Computed values

## low-k organosilicate glass (SiCOH) with a 2:3 CH3:Si ratio (Si27C18O45H54 supercell), reaction Si-O + H2S → Si-SH + H-O of one molecule with one Si-O bond, at one 1.62 Å bond picked as typical, with the attacked Si bonded to 3 O and 1 C, and the leaving O to 2 Si at an angle of 150° to the bond
r2SCAN+rVV10 results
remark: not checked against measurements; the glass is a bond-switching model
energy of the pre-reaction complex relative to the gas-phase molecule and the bare glass: -0.35 eV

## fluorinated wurtzite ZnO(10-10), with 11.9 F per nm², reaction Zn* + F* + Zn(C2H5)2(g) → Zn(C2H5)* + ZnF(C2H5)(g) at a top Zn atom (originally bonded to 4 F and 1 O), 1.34 nm² cell
rev-vdW-DF2//r2SCAN+rVV10 results
remark: not checked against measurements; the surface is metastable, as it has a lower form
ΔE_rxn for the ligand-uptake step: 0.20 eV

## 4H-silicon carbide, Li substitutional on Si, 4H polytype, quasi-cubic (k) Si site, charge -3, no free-carrier scattering, averaged over directions
HSE06 (partly with r2SCAN force constants) + T-matrix and Boltzmann transport results
remark: the same calculation in r2SCAN missed its lab check on dopants that give free carriers; the defect's scattering is probably a little low
critical defect concentration for a 10% drop in κL at room temperature: 1.4e+19 cm^-3
critical defect concentration for a 50% drop in κL at room temperature: 2e+20 cm^-3

## gas-phase reaction Ru(cymene) + Si(OH)(NH2)3 → RuH(OSi(NH2)3)(cymene), second reactant: a molecular model of a silanol on nitride; surface modeled: silicon nitride; cymene: p-cymene
PBE0-D3(BJ)//ωB97X-D3(BJ) (ωB97X-V for some structures) results
remark: not checked against measurements; another of the model's groups binds in the highest saddle, which may lie too low
H(TS) − H(separated reactants) at 298 K on the singlet (S = 0) surface: -84.6 kJ/mol